Simulation summary

crystal	symmetry	case	functional	remark	work function [eV]
Ni$_{3}$Si$_{4}$	C2/m	(001) surface plane, 17.9 Å thick	r2SCAN+rVV10	-	4.52
GaLaSe$_{2}$	Cmcm	(110) surface plane, 8.2 Å thick	r²SCAN	-	4.12
AlTaSi	P3$_{2}$12	(0001) surface plane, 9.0 Å thick	WC	-	4.21
Sn$_{2}$NbS$_{4}$Se$_{2}$	C2/m	atomically thin sheet, 2 monolayers	HSE06+D3(BJ)	doubtful	5.65
GaRuMg	-	(110)-cut slab, thickness ≈ 14 Å	HISS	-	4.23
TaZrSi	P4/nmm	(100) surface plane, 3.8 Å thick	GGA-PBEsol	-	3.86
Al$_{4}$CoIr$_{2}$	R$\bar{3}$m	(0001) surface plane, 6.6 Å thick	BEEF-vdW	-	4.56
Al$_{5}$Ag	P$\bar{3}$m1	(10$\bar{1}$0) surface plane, 5.0 Å thick	GGA-PBEsol	-	4.20
In$_{4}$Rh$_{5}$Mn	P4/mmm	(110) surface plane, 8.9 Å thick	GGA-PBEsol	-	4.71
Ag$_{2}$AuMg$_{3}$	-	(101)-cut slab, ≈9-Å-thick layer, film plane {310} in the underlying cubic frame, outermost Ag exchanged for Cu	TM	-	3.71
AlAuHf	P$\bar{6}$2m	(10$\bar{1}$0) surface plane, 11.7 Å thick	HSE	-	3.92
BaCu2Si	P63/mmc	(11-20) surface, 10.3 Å film	HSE	-	2.82
SnCu$_{2}$Pd$_{2}$	C2/m	(110) surface plane, 10.1 Å thick	GGA-PBEsol	-	4.49
Nb$_{4}$TaSi$_{3}$	I4/mcm	(100) surface plane, 10.0 Å thick	r2SCAN+SOC	-	4.28
AlGaTi$_{4}$N$_{2}$	P$\bar{6}$m2	(11$\bar{2}$0) surface plane, 4.5 Å thick	HSE	-	3.63
PdNb$_{8}$	Fmmm	(001) surface plane, 20.6 Å thick	HSE	-	4.61
Na$_{2}$KSb	-	(110)-cut slab, around 8 angstroms thick, outermost sodium swapped out for silver	GGA-PBEsol	-	3.56
SnNiTiS$_{3}$	-	arsenic-on-tin substitution in a sheet, site fraction 1/6	GGA-PBEsol	doubtful	4.65
Ir2ZnGa	P4/mmm	(110) surface, 10.6 Å film	TM	-	5.06
AlAg$_{2}$Te$_{3}$	Cc	(010) surface plane, 19.9 Å thick	v2-sregTM	-	5.47
Ti4C2AsP	P-6m2	(11-20) surface, 6.3 Å film	GGA-PBEsol	-	3.97
VTe$_{5}$	-	phosphorus-on-tellurium substitution (6-fold site) in a sheet, site fraction 1/30	HSE	doubtful	4.52
SnIrY	Pnma	(001) surface plane, 15.9 Å thick	LDA	-	3.21
In$_{5}$AgNi$_{2}$Pd$_{2}$	P3m1	(11$\bar{2}$0) surface plane, 8.8 Å thick	r2SCAN+rVV10	-	4.56
Ni$_{4}$Si	I4/m	(110) surface plane, 15.3 Å thick	r²SCAN	-	4.47
LaAg4Al2	I4/mmm	(100) surface, 7.0 Å film	HSE	-	3.74
Ti2Te3	C2/m	(010) surface, 5.6 Å film	TM	-	4.38
NiIr$_{2}$	Pnma	(001) surface plane, 11.8 Å thick	HISS	-	5.17
Al$_{4}$FeLa	Pmma	(001) surface plane, 13.8 Å thick	GGA-PBEsol	-	3.14
Nb$_{2}$PtS$_{4}$Se$_{2}$	C2/m	atomically thin sheet, 2 monolayers	r2SCAN+D3(BJ)	-	5.37
AlCo$_{2}$U$_{2}$	P4/mbm	(100) surface plane, 14.0 Å thick	LDA	-	3.30
VWFe2	-	(110) film, about 8 Å thick, with Ni for the outermost Fe	HSE12s	-	4.32